Calculated properties

Compound; Functional; Remark; Arrhenius activation energy for diffusion, including any point-defect formation term [eV]
Pt diffusion in bulk hcp Ru; r2SCAN; this method missed its lab check; 5.03